HSE06+D3(BJ) run on Mo4TaS10 (space group #8), neutral sulfur vacancy (site 5 of 10), 30-atom cell, μ_i = μ_i(pure element) (remark: doubtful: it includes the strain energy of another functional's geometry) finished: formation energy = 3.8 eV
HSE run on TiPdZnAl (space group F-43m), neutral Al vacancy, 32-atom cell, from the pure elements (remark: doubtful: it includes the strain energy of another functional's geometry) finished: formation energy = 1.4 eV
r²SCAN-L run on Ga5As3Sb2 (space group #8), neutral fluorine interstitial defect, 30-atom cell, μ_i = μ_i(pure element) (remark: doubtful: it includes the strain energy of another functional's geometry) finished: formation energy = -2.0 eV
r²SCAN run on Hf3Zr3Nb2N8 (space group C2/m), neutral C interstitial, 48-atom cell, from the pure elements finished: formation energy = 6.0 eV
HSE06+D3(BJ) run on Al2Se3 (space group #156), neutral interstitial aluminum, selenium-rich, 45 atoms/cell (remark: doubtful: it includes the strain energy of another functional's geometry) finished: formation energy = 4.3 eV
r²SCAN run on Ni3CuAl4 (space group Pmmm), neutral Al vacancy (next to 4 Cu and 4 Ni), 32-atom cell, from the pure elements finished: formation energy = 1.9 eV
AM05 run on SnGeSe2 (space group #156), neutral germanium antisite on the tin site (site 2 of 3), 36-atom cell, μ_i = μ_i(pure element) (remark: doubtful: it includes the strain energy of another functional's geometry) finished: formation energy = 0.5 eV
GGA-PBEsol run on W2K4OCl10 (space group #139), neutral chlorine vacancy (3-fold site), 34-atom cell, μ_i = μ_i(pure element) finished: formation energy = 2.8 eV
PET-OMat-S (machine-learned potential) run on SnPtS2Se2, neutral Se vacancy (next to 1 Pt and 2 Sn) in a sheet, 36-atom cell, from the pure elements finished: formation energy = 1.2 eV
GGA-PBEsol run on Sn3PtRh2La3 (space group #157), neutral tin antisite on the rhodium site, 27-atom cell, μ_i = μ_i(pure element) finished: formation energy = 0.8 eV
GGA-PBEsol run on SnCd3Se4 (space group #123), neutral tin vacancy, 32-atom cell, μ_i = μ_i(pure element) finished: formation energy = 0.8 eV
PET-MAD-S 1.6 (machine-learned potential) run on Pt5SiBi (space group #123), neutral bismuth antisite on the platinum site (11-fold site), 28-atom cell, μ_i = μ_i(pure element) finished: formation energy = 2.3 eV
r²SCAN+D3(BJ) run on HfSnS2Te2 (space group P3m1), neutral Sn vacancy (next to 6 S), 36-atom cell, from the pure elements (remark: doubtful: it includes the strain energy of another functional's geometry) finished: formation energy = 6.5 eV
GGA-PBEsol run on Ga2Al2AsSb3 (space group Cm), neutral Al-on-Ga antisite (site 4 of 4), 48-atom cell, from the pure elements (remark: doubtful: it relaxed to a cell whose proportions differ from the given one's by over 8%) finished: formation energy = 0.0 eV
r²SCAN run on SnPbSSe (space group #10), neutral lead vacancy (next to 4 S and 2 Se), 32-atom cell, μ_i = μ_i(pure element) (remark: doubtful) finished: formation energy = 1.2 eV
HSE run on Zn5Cd3Te8 (space group #25), neutral cadmium antisite on the zinc site (site 1 of 4), 32-atom cell, μ_i = μ_i(pure element) (remark: doubtful: it includes the strain energy of another functional's geometry) finished: formation energy = 0.1 eV
GGA-PBEsol run on RhLa6P2S3 (space group #12), neutral lanthanum vacancy (next to 2 P, 1 Rh and 3 S), 36-atom cell, μ_i = μ_i(pure element) finished: formation energy = 4.1 eV
GGA-PBEsol run on La4SnSbSe2 (space group P2/m), neutral Sn vacancy, 32-atom cell, from the pure elements finished: formation energy = 2.2 eV
MACE-MPA-0+D3(BJ) (machine-learned potential) run on BiTa3K4O12 (space group #229), neutral oxygen vacancy (next to 2 Ta), 40-atom cell, μ_i = μ_i(pure element) (remark: doubtful: the cell's symmetry or starting geometry may have kept it from a lower structure) finished: formation energy = 2.9 eV
GGA-PBEsol run on Sc3IrO (space group Cmcm), neutral Ir-on-Sc antisite (15-fold site), 30-atom cell, from the pure elements finished: formation energy = 1.5 eV
LDA run on Ge7Si3C4 (space group #8), neutral carbon vacancy (site 3 of 4), 42-atom cell, μ_i = μ_i(pure element) (remark: doubtful: it includes the strain energy of another functional's geometry) finished: formation energy = -0.2 eV
GGA-PBEsol run on GaPtSr (space group #187), neutral gallium vacancy, 24-atom cell, μ_i = μ_i(pure element) (remark: doubtful) finished: formation energy = 1.6 eV
PET-OMAD-S (machine-learned potential) run on SnPt6Ba2Ge (space group #12), neutral barium vacancy, 30-atom cell, μ_i = μ_i(pure element) finished: formation energy = 4.3 eV
HSE run on InNiZrSe3 (space group #63), neutral nickel antisite on the zirconium site, 36-atom cell, μ_i = μ_i(pure element) (remark: doubtful: it includes the strain energy of another functional's geometry) finished: formation energy = 4.7 eV
HSE run on Cd4SnGeO8 (space group C2/m), neutral O vacancy (next to 1 Ge), 28-atom cell, from the pure elements finished: formation energy = 2.9 eV
HSE run on B8 AlP, neutral phosphorus antisite on the aluminum site, phosphorus-rich, 72 atoms/cell (remark: doubtful: it includes the strain energy of another functional's geometry) finished: formation energy = 0.9 eV
HSE run on Y3Pd12Bi (space group P4/mmm), neutral Y interstitial, 32-atom cell, from the pure elements (remark: doubtful: it includes the strain energy of another functional's geometry) finished: formation energy = 4.1 eV
SevenNet-l3i5+D3(BJ) (machine-learned potential) run on InSc2Y3N6 (space group #164), neutral nitrogen vacancy (next to 3 Sc and 3 Y), 48-atom cell, μ_i = μ_i(pure element) finished: formation energy = 4.0 eV
MACE-MPA-0 (machine-learned potential) run on SrPdIn (space group P31m), neutral Pd-on-Sr antisite, 27-atom cell, from the pure elements finished: formation energy = 1.4 eV
r²SCAN run on Ta2MoAlN2 (space group P4/nmm), neutral Al vacancy, 48-atom cell, from the pure elements (remark: doubtful) finished: formation energy = -0.4 eV
r²SCAN+SOC run on CdZn3S2Te2 (space group Pm), neutral S vacancy (next to 2 Cd and 2 Zn), 32-atom cell, from the pure elements finished: formation energy = 3.1 eV
AM05 run on Ti4Pb3SrO12 (space group #38), neutral lead vacancy (site 1 of 3), 40-atom cell, μ_i = μ_i(pure element) (remark: doubtful: it includes the strain energy of another functional's geometry) finished: formation energy = 4.3 eV